Simulation summary

Within r2SCAN+rVV10, C₄H₇I₂NS₂ in Cc is found to have an electron effective mass at 9° from the c axis of 7.0 m₀, an effective electron mass in the b direction of 14 m₀ and an effective electron mass at 9° to the a* axis of 39 m₀.
Y₃Mg₃Pt₂Ag in P6̄2m was studied in r²SCAN, where its mean Y Bader volume equals 16.8 Å3, its mean Mg Bader volume equals 8.0 Å3, its mean Pt Bader volume equals 39.6 Å3 and its mean Ag Bader volume equals 42.6 Å3.
Within r²SCAN, Fr₂Sn(NH₂)₆ in P3̄ is found to have a distance to the convex hull of 0.0 meV per atom, a D_calc of 4.33 g/cm^3 and a heat of formation with spin-orbit effects included of -0.342 eV per atom.
Within r²SCAN, BaAg₂SiO₄ in I4̄2m is found to have a Vzz at the Si nucleus of 0.131 ×10²¹ V/m², a η of the EFG at Si of 0.00, a Vzz at the O nucleus of -4.69 ×10²¹ V/m², a η of the EFG at O of 0.40, a magnitude of CQ(O) of 2.90 MHz and a frequency of the uppermost O NQR line of 0.846 MHz.